PBEsol gives AgPtY2 (space group No. 123) a product of resistivity and electron mean free path, averaged over directions of 9.527 10⁻¹⁶ Ω m², a ρ0λ within the basal plane of 9.322 10⁻¹⁶ Ω m², a ρλ along the c-axis of 9.967 10⁻¹⁶ Ω m², a VRH Poisson's ratio of 0.348, a speed of sound (longitudinal, polycrystalline) of 3.867 km/s and a speed of sound (shear waves, polycrystal) of 1.865 km/s.
PET-MAD-S 1.6+D3(BJ) (machine-learned potential) predicts that Rh3P3I5F (space group P31m) has a minimum optical phonon frequency ω_min at the Γ point (imaginary modes negative) of 41.62 cm⁻¹.
r2SCAN+D3(BJ) gives ZnLiKSe2 (space group No. 119) (fixed KLiZnS2 cell) a calculated smallest direct gap of 2.821 eV.
PBEsol gives Ga4Re3MnSi4 (space group No. 107) a formation energy of -0.35 eV per atom.
r2SCAN gives inverse Heusler Mn2RuSn (space group F-43m) (on the lattice of Mn2FeSn) a minimum optical phonon frequency ω_min at the Γ point (imaginary modes negative) of 170.0 cm⁻¹.
PBEsol predicts that WSrO4 (space group No. 13) has a calculated smallest direct gap of 3.483 eV.
PBEsol predicts that Cu5In (space group C2/m) (+1.5% biaxial strain in the (001) plane) has a DOS within ~0.2 eV of EF of 0.318 states/eV per atom, an energy relative to the unstrained structure of 4.208 meV atom⁻¹ and a mean in-plane stress (negative in compression) of 3.208 GPa.
rMS-RPBEl predicts that GeSi2 (space group No. 74) has a calculated smallest direct gap of 1.216 eV.
LDA predicts that PbSr4S5 (space group No. 87) has a formation energy of -1.98 eV per atom.
Experiment gives Si0.5Ge0.5 (alloy, amorphous) an optical gap of 1.45 eV (film, hydrogenated a-Si,Ge:H, about 50 at.% Ge, glow discharge, Tauc plot). HSEsol gives zincblende Si0.5Ge0.5 ((111) in-plane biaxial strain of +1.5%, no out-of-plane cell relaxation) a calculated band gap of 1.00 eV.
LDA gives Sn2TaSe4Te2 (space group C2/m) (+1% biaxial strain in the (001) plane, other dimensions held) a DOS within ~0.2 eV of EF of 0.449 states/eV per atom, an energy relative to the unstrained structure of 1.610 meV atom⁻¹ and a mean in-plane stress (negative in compression) of 0.906 GPa.
BEEF-vdW gives Ni3PtFeCu (space group No. 99) a DOS within ~0.4 eV of EF of 1.065 states/eV per atom, a spin polarization near EF of -46.14 % and a largest single-site spin moment (m_max) of 2.703 μB.